DFT results

r²SCAN-D4//ωB97X-D3(BJ) gives the gas-phase dissociative electron attachment e⁻ + Ta(NtBu)(NMe2)2 → Ta(NtBu)(NMe2)⁻ + NMe2 (remark: not checked against measurements) an E$_{th}$ (thermochemical, 0 K) of 3.37 eV. ωB97M-V//ωB97X-D3(BJ) gives the gas-phase ion-pair dissociation e⁻ + POCl$_2$ → POCl⁺ + Cl⁻ + e⁻ (remark: not checked against measurements) an E$_{th}$ (thermochemical, 0 K) of 9.01 eV. r²SCAN+rVV10 predicts that a surface Ga atom (bonded to 4 O; 1.7 Å below the adsorbate-free surface's top heavy atom; one of 2 alike) beside the adsorbed product of the step O-H* + O-Mg(C5H5)* → (O)2Mg* + CpH (earlier: MgCp2 binds at O-H and loses Cp as CpH) on a-InGaZnO$_4$ (6.9 OH/nm²) (surface coverage 0.86 nm⁻²) (remark: one small patch, and a learned potential made the glass; the surface is metastable, as it has a lower form; the product may have lower forms) has a shortest Ga-O bond distance of 1.79 Å and a distance from Ga to its farthest bonded O neighbor of 2.13 Å. HSE06 on r²SCAN+rVV10 geometries predicts that Te-substituted HfO$_2$ with the tetragonal P42/nmc structure and an Te cation fraction of 3.12% (zero stress, one Hf$_{31}$TeO$_{64}$ special quasirandom structure (SQS)) (remark: the same calculation in r2SCAN+rVV10 missed its lab check) has an energy referenced to the polar Pca21 structure of 81.3 meV per formula unit. rev-vdW-DF2//r²SCAN+rVV10 predicts that the reaction [C4H9S]* + Ru(EtCp)2 → EtCp* + [C4H9S]Ru(EtCp) (Ru(EtCp)2 = bis(ethylcyclopentadienyl)ruthenium) at a full inhibitor layer of butanethiol (bound by BuSH → C4H9S* + ½ H2; 5.6 per nm²), less one molecule per cell, on bare (100) face of TiN (A = 1.78 nm² per cell) (remark: not checked against measurements; from a constrained structure, not a true saddle; the reference layer relaxed to a lower form) has a saddle-point energy relative to the isolated reactants of 4.40 eV and a surface reaction barrier starting from the adsorbed state of 4.96 eV. r2SCAN gives V$_\text{P}$ in 3C-gallium phosphide (ground-state configuration in each charge state) (remark: not checked against measurements) a min eig(P$_{ij}$), elastic dipole tensor, q = -1, E$_F$ − E$_{VBM}$ = 0 (positive for expansion) of -16.3 eV, a P$_2$ (principal elastic dipole components ordered P$_1$ ≤ P$_2$ ≤ P$_3$, positive = expansive), q = -1, E$_F$ = E$_{VBM}$ of -16.3 eV and a largest principal value of the elastic dipole tensor in charge state -1 with the Fermi level at the VBM (positive for lattice expansion) of -0.7 eV. r²SCAN+rVV10 gives a free-standing (10-10) film of 6 cation layers cut from wurtzite (P63mc) ZnO (2×1 cell, with 3 H2O taken up on each face per 34 Å² cell) (remark: not checked against measurements) an average Bader charge per cation in cation layer 1 from each surface, both sides averaged of 1.28 e, an average Bader charge per cation in cation layer 2 from each surface, both sides averaged of 1.27 e and an average Bader charge per cation in cation layer 3 from each surface, both sides averaged of 1.27 e. PBEsol on r²SCAN+rVV10 geometries gives a free-standing (112) slab of tetragonal (P42/nmc) HfO$_2$ with 8 cation layers (top and bottom surfaces each with 3 additional O bonded as peroxide per 36 Å² in-plane cell, indices in the 3.6 × 3.6 × 5.2 Å basis) (remark: not checked against measurements) a ΔE$_{bulk}$ of the parent phase relative to the m-phase (P21/c) of 134.8 meV per cation. r²SCAN+rVV10 predicts that a single Ru adatom at a close-packed step of Mo(110) (remark: the slab's magnetism may be an artefact) has a first-neighbor distance to Mo at the foot of the step of 2.39 Å, a Bader charge at the foot of the step of -0.68 e and a size of the Hirshfeld local spin moment at the step foot of 0.02 Bohr magnetons. r²SCAN+rVV10 predicts that a free-standing (101) film of 6 cation layers cut from tetragonal (P42/nmc) HfO2 (indexed on a 3.6 × 3.6 × 5.2 Å cell, bare, doped with 1 Ba for Hf and 1 O vacancy per 45 Å² cell, dopants in the outermost cation layer) (remark: this method missed its lab check; the doped film is only metastable; includes the doped film's leaving its phase with the dopants in the middle) has a segregation energy from the film's middle (negative if favorable) of -2.200 eV per Ba. HSE06 predicts that Nb$_\text{Si}$ in silicon-I (charge -1, spin 1, about Td symmetry, nucleus: Nb with 4 Si at 2.50 Å, part of the defect and with the most spin) (remark: transition-metal guests' couplings missed their lab check; much of the isotropic part may be the PAW potential's error; the PAW potential put a test molecule's isotropic part far off; the orbital term is left out, and may be large) has a ⁹³Nb isotropic hyperfine coupling constant of -32.6 MHz. PBEsol predicts that wurtzite Al$_{0.75}$Sc$_{0.25}$N with Ca on 6.25% of the cation sites and compensating vacancies on 2.08% of the N sites (unstressed, one Al$_{33}$Sc$_{12}$Ca$_3$N$_{47}$ SQS, +P to −P along the lowest unconstrained path located, 48 f.u. switched) (remark: not checked against measurements) has an energy barrier for polarization reversal of 62.1 meV per formula unit. r²SCAN+rVV10 predicts that a surface Cu atom (bonded to 9 Cu, and to Cl of the adsorbate; 0.1 Å above the adsorbate-free surface's top heavy atom; one of 4 alike) beside reacted Al2Cl6 (split into Al2Cl5 (on Cu) and Cl (on Cu)) on adsorbate-free Cu (111) facet (surface coverage 1.14 nm⁻²) (remark: other products may be lower) has a lower end of the Cu–Cu bond-length range of 2.49 Å, a largest bond length d(Cu–Cu) of 2.58 Å and an interatomic distance of the Cu-Cl bond (substrate to adsorbate) of 2.69 Å. B2GP-PLYP-D3(BJ)//ωB97X-D3(BJ) predicts that the splitting of a free CHFBr molecule into neutral CFBr and H fragments (remark: not checked against measurements) has a bond cleavage energy at 0 K of 3.30 eV. HSE06//r²SCAN+rVV10 predicts that hydroxylated (-111)-oriented monoclinic ZrO$_2$ with 4.5 bridging OH nm⁻², plus 3.0 adsorbed HF nm⁻² (surface area of 1.33 nm² per cell) (remark: a rebuilt layer, which a real surface needn't reach) has a valence band maximum of the slab relative to vacuum of -7.82 eV and a conduction band edge position of the slab vs. vacuum of -2.32 eV. r²SCAN+rVV10 gives an epitaxial Rh film lattice-matched in plane to bare Ti-terminated TiN(111) (1 ML) (remark: the slab's magnetism may be an artefact) an electronic work function (EWF) of 4.25 eV, a min. distance, first deposited layer to substrate titanium atoms of 2.53 Å, an average Bader charge of the first-layer atoms of -0.74 e, a surface-layer spin moment per atom, magnitude, from Hirshfeld analysis of 0.00 Bohr magnetons and a top-layer d-band center, ε$_d$ − E$_F$ of -1.70 eV. ωB97M-V//ωB97X-D3(BJ) gives the gas-phase dissociation TeCl(NEtMe)⁻ → Te(NEtMe) + Cl⁻ (remark: not checked against measurements) a dissociation energy (T = 0 K) of 0.66 eV. transition-state theory on rev-vdW-DF2//r²SCAN+rVV10 predicts that the reaction O-[C3H9Si]* + CoCp2 → O-Co(C5H5)* + [C3H9Si]C5H5 (CoCp2 = bis(cyclopentadienyl)cobalt) at a full inhibitor layer of (dimethylamino)trimethylsilane (bound by SiMe3(NMe2) + H* → SiC3H9* + C2H7N; 2.8 per nm²), less one molecule per cell, on a-SiO$_2$ (4.1 OH/nm²) (1.45 nm² supercell, gas pressure 10 Pa) (remark: not checked against measurements; a structure isn't fully relaxed; from a constrained structure, not a true saddle; one patch of a glass that a learned potential made; the slab has a lower form; with estimated vibrations) has a base-10 logarithm of the unimolecular rate constant from the adsorbed state in s⁻¹ at 250 °C of -20.0. RPBE predicts that adsorbed CO on a bare β-Mo$_2$N (001) surface (0.69 intact molecules per nm²) (remark: the surface is metastable, as it has a lower form) has a d$_{min}$(C_ads-Mo_surf) of 2.19 Å. r2SCAN gives Ta2N [P-31m] a bulk modulus from uniform scaling of the cell at fixed fractional coordinates of 302 GPa. PBEsol gives a nearest-neighbor N$_\text{Se}$–Ta$_\text{W}$ pair in 2H-tungsten diselenide (2H phase, experimental lattice parameters, -1 charge state, Cs symmetry) a mean N–W distance (defect N to 2 W neighbours) of 2.000 Å. ωB97M-V//ωB97X-D3(BJ) gives the gas-phase dissociative electron attachment e⁻ + Mo(NtBu)2(OH) → Mo(NtBu)2 + OH⁻ (remark: not checked against measurements; a ground state's spin is unsure) an E$_{th}$ (thermochemical, 0 K) of 3.12 eV. r²SCAN + SOC + a Boltzmann size-effect model predicts that In$_2$RhLi [Fm-3m] (orientation-averaged, single crystal, diffuse surface scattering (p = 0)) (remark: not checked against measurements; its bulk resistivity comes from a calculation that missed its lab check) has a square-wire resistivity at 295 K and 5 nm linewidth of 27.5 μΩ-cm, a square-wire resistivity at 295 K and 10 nm linewidth of 18.1 μΩ-cm, a square-wire resistivity at 295 K and 20 nm linewidth of 13.3 μΩ-cm and a square-wire resistivity at 295 K and 50 nm linewidth of 10.6 μΩ-cm. PBEsol gives delta-Al$_3$Pd$_2$ (remark: not checked against measurements) an A$_{FS}$ (sum of spin-up and spin-down) of 21.6 Å⁻², an average carrier speed at the Fermi level of 9.86 ×10⁵ m/s and a DOS at E$_F$ of 0.236 states/(eV atom). r²SCAN+rVV10//rev-vdW-DF2 predicts that cleavage of oxygen from surface-bound CH$_3$C(O)CHC(CH$_2$)O, with CH$_3$C(O)CHCCH$_2$ and O both staying adsorbed, on NiSi$_2$(111) terminated by silicon (remark: the same calculation in rev-vdW-DF2 missed its lab check; the surface itself rearranges) has an energy barrier for the surface reaction from the adsorbed initial state of 0.73 eV. binary-encounter-Bethe (BEB) theory on Hartree-Fock orbitals with an ωB97M-V threshold gives gaseous InH2(OH2) (name: aquadihydridoindium) (remark: not checked against measurements) a peak electron-impact total ionization cross section (TICS) of 7.64 Å² and an incident electron energy at maximum ionization cross section of 71 eV. B2GP-PLYP-D3(BJ)//ωB97X-D3(BJ) gives dissociative electron ionisation of an isolated IrClBr$_3$ molecule into IrBr$_3$⁺, atomic chlorine and 2 outgoing electrons (remark: not checked against measurements; a ground state's spin is unsure) an E$_{th}$ (thermochemical, 0 K) of 11.30 eV. ωB97M-V/C-PCM//B3LYP-D4 with no outer waters and a literature proton hydration energy predicts that the half-reaction [NiF$_2$(H$_2$O)$_4$]⁺(aq) + e⁻ → [NiF$_2$(H$_2$O)$_4$](aq) (remark: the same calculation in ωB97M-V/SMD missed its lab check) has a standard redox potential (vs. SHE) of 2.66 V. B2GP-PLYP-D3(BJ)//ωB97X-D3(BJ) predicts that the gas-phase dissociative ionization e⁻ + MeOH → OCH3⁺ (rearranged) + H + 2 e⁻ (parent molecule: methanol) (remark: this method's mean absolute error is over its lab check's limit) has an E$_{th}$ (thermochemical, 0 K) of 11.50 eV. scalar-relativistic MP2 gives an isolated pair of neutral Te and Lu atoms (lowest electronic state found, relative to the separate atoms) (remark: not checked against measurements) an interaction energy at a separation of 0.6 Å of 2138.7 eV, an interaction energy at a separation of 0.7 Å of 1219.8 eV, an interaction energy at a separation of 0.8 Å of 716.2 eV, an interaction energy at a separation of 0.9 Å of 438.7 eV, an interaction energy at a separation of 1 Å of 280.3 eV and an interaction energy at a separation of 1.1 Å of 183.4 eV. optB88-vdW//rev-vdW-DF2 gives atomic Cl adsorbed on Si-terminated C54-TiSi2(111) precovered with 10.3 Cl per nm² (1.36 nm² cell) (remark: the same calculation in rev-vdW-DF2 missed its lab check on clean surfaces; the surface itself rearranges; the layer rearranges into a lower form than its reference; the layer has a lower arrangement that the search missed; may include a further rebuilding of the surface) an E$_{ads}$ (negative if bound) of -2.87 eV and a change in adsorption energy relative to the clean surface (positive = weaker binding) of 0.39 eV. PBEsol + Boltzmann transport with electron-phonon scattering gives CdAg$_2$Mg [Fm-3m] (remark: the same calculation in r2SCAN missed its lab check on Hall coefficients for a constant mean free path) an ordinary low-field Hall coefficient R$_H$ at 295 K (negative for electrons) of 0.333 ×10⁻¹⁰ m³/C and a 295 K carrier Hall mobility (phonon scattering only) of 7.5 cm²/Vs.